DFT results

At the DFT (PBEsol) level, tetragonal LaFeMoC2 [I-4m2, tetragonal] shows a density of states within about 0.4 eV of the Fermi energy of 0.676 states/eV per atom, a highest Γ-point phonon frequency of the simulation cell of 597.2 cm-1 and a ΔH_mix relative to LaFe2C2 (I4/mmm) and LaMo2C2 (I4/mmm) of 43.60 meV per atom.